First-principles data

compound; space group; case; method; remark; E_surf [J/m²]
K3ReH6; Fm-3m; (110) surface, 6.0 Å film; optB88-vdW; doubtful: it includes the strain energy of another functional's geometry; 0.48
orthorhombic Al2Ti; #59; (010) face, 7.5 Å thick film; r2SCAN; -; 1.63